Task: estimate the r2SCAN result for Sc2AlN3 [Immm, no. 71] (+2.4% [010] uniaxial strain).
Answer: cell volume per atom 11 Å³ per atom